DFT results

reaction GaH2(OH2)(g) + e⁻ → GaH2⁻(g) + H2O⁺(g) + e⁻ / B2GP-PLYP-D3(BJ)//ωB97X-D3(BJ) (remark: not checked against measurements) / thermochemical threshold energy at 0 K 11.77 eV
gas-phase dissociative electron attachment e⁻ + ZrMe → Zr + CH3⁻ / CCSD(T)//ωB97X-D3(BJ) (remark: not checked against measurements; a ground state's spin is unsure; spin-contaminated; an atom's spin-orbit lowering may be too small) / thermochemical threshold energy at 0 K 2.52 eV
PtF3 + F⁻ channel of DEA to gaseous PtF4 / CCSD(T)//ωB97X-D3(BJ) (remark: not checked against measurements) / thermochemical threshold energy at 0 K -0.41 eV
gas-phase negative ion formation via e⁻ + CFClBr → CFBr⁻ + Cl / r²SCAN-D4//ωB97X-D3(BJ) (remark: not checked against measurements) / thermochemical threshold energy at 0 K 1.34 eV
gas-phase negative ion formation via e⁻ + IrOI → IrO⁻ + I / ωB97M-V//ωB97X-D3(BJ) (remark: not checked against measurements; a ground state's spin is unsure; spin-contaminated) / thermochemical threshold energy at 0 K 0.74 eV
gas-phase dissociative electron attachment e⁻ + Zr(SiH3)(OMe)3 → Zr(OMe)3 + SiH3⁻ / r²SCAN-D4//ωB97X-D3(BJ) (remark: not checked against measurements) / thermochemical threshold energy at 0 K 1.21 eV
the gas-phase ion-pair formation e⁻ + SnHEt3 → SnHEt2⁻ + C2H5⁺ + e⁻ / ωB97M-V//ωB97X-D3(BJ) (remark: not checked against measurements) / thermochemical threshold energy at 0 K 9.08 eV
gas-phase dissociative ionization e⁻ + InCl2(OSiMe3) → InCl2⁺ + OSiMe3 + 2 e⁻ / r²SCAN-D4//ωB97X-D3(BJ) (remark: not checked against measurements) / thermochemical threshold energy at 0 K 11.70 eV
gas-phase dissociative ionization e⁻ + Hf(NMe2) → Hf⁺ + NMe2 + 2 e⁻ / ωB97M-V//ωB97X-D3(BJ) (remark: not checked against measurements; spin-contaminated; an atom's spin-orbit lowering may be too small) / thermochemical threshold energy at 0 K 10.33 eV
gas-phase ion-pair formation e⁻ + SiCl3(NEtMe) → SiCl3⁻ + NEtMe⁺ (rearranged) + e⁻ / PBE0-D3(BJ)//ωB97X-D3(BJ) (remark: not checked against measurements) / thermochemical threshold energy at 0 K 6.41 eV
RuO2⁻ + OH channel of dissociative attachment to RuO2(OH) in the gas phase / PBE0-D3(BJ)//ωB97X-D3(BJ) (remark: not checked against measurements) / thermochemical threshold energy at 0 K 0.97 eV
the gas-phase dissociative ionization e⁻ + GeH2(iBu) → GeH2 + iBu⁺ (rearranged) + 2 e⁻ / r²SCAN-D4//ωB97X-D3(BJ) (remark: not checked against measurements) / thermochemical threshold energy at 0 K 8.55 eV
the gas-phase ion-pair formation e⁻ + TaCl(OH) → Ta(OH)⁺ + Cl⁻ + e⁻ / B2GP-PLYP-D3(BJ)//ωB97X-D3(BJ) (remark: not checked against measurements; a ground state's spin is unsure) / thermochemical threshold energy at 0 K 8.52 eV
gas-phase dissociative ionization e⁻ + Ga(OMe) → Ga + OCH3⁺ (rearranged) + 2 e⁻ / PBE0-D3(BJ)//ωB97X-D3(BJ) (remark: not checked against measurements) / thermochemical threshold energy at 0 K 11.26 eV
the gas-phase dissociative electron attachment e⁻ + BHF → BF + H⁻ / r²SCAN-D4//ωB97X-D3(BJ) (remark: not checked against measurements) / thermochemical threshold energy at 0 K 1.69 eV
gas-phase EI fragmentation MoCl2(NH2) + e⁻ → [MoCl(NH2)]⁺ + Cl + 2e⁻ / CCSD(T)//ωB97X-D3(BJ) (remark: not checked against measurements) / thermochemical threshold energy at 0 K 11.86 eV
the gas-phase ion-pair formation e⁻ + Ti(NH2)2(NMe2) → Ti(NH2)(NMe2)⁺ + NH2⁻ + e⁻ / PBE0-D3(BJ)//ωB97X-D3(BJ) (remark: not checked against measurements) / thermochemical threshold energy at 0 K 9.45 eV
gas-phase dissociative ionization e⁻ + GaH(NMe2) → Ga(NMe2)⁺ + H + 2 e⁻ / CCSD(T)//ωB97X-D3(BJ) (remark: not checked against measurements) / thermochemical threshold energy at 0 K 8.83 eV
electron-impact ion-pair formation from gas-phase Si(O)H2 giving rearranged Si(O)H⁺ and H⁻ / B2GP-PLYP-D3(BJ)//ωB97X-D3(BJ) (remark: not checked against measurements) / thermochemical threshold energy at 0 K 9.23 eV
gas-phase EI fragmentation SiH2I2 + e⁻ → [SiHI2]⁺ + H + 2e⁻ / B2GP-PLYP-D3(BJ)//ωB97X-D3(BJ) (remark: not checked against measurements) / thermochemical threshold energy at 0 K 10.89 eV
gas-phase dissociative ionization e⁻ + IrCp(C2H4)2 → IrCp(C2H4)⁺ + C2H4 + 2 e⁻ / ωB97M-V//ωB97X-D3(BJ) (remark: not checked against measurements) / thermochemical threshold energy at 0 K 8.91 eV
the gas-phase dissociative electron attachment e⁻ + Al(OMe)2 → Al(OMe) + OCH3⁻ / PBE0-D3(BJ)//ωB97X-D3(BJ) (remark: not checked against measurements) / thermochemical threshold energy at 0 K 1.26 eV
gas-phase DI process e⁻ + Fe(CO)3(NH3) → 2e⁻ + Fe(CO)2(NH3)⁺ + CO / PBE0-D3(BJ)//ωB97X-D3(BJ) (remark: not checked against measurements) / thermochemical threshold energy at 0 K 7.55 eV
process AgBr(g) + e⁻ → Ag⁺(g) + Br(g) + 2e⁻ / B2GP-PLYP-D3(BJ)//ωB97X-D3(BJ) (remark: not checked against measurements; includes a large, rough spin-orbit shift) / thermochemical threshold energy at 0 K 10.29 eV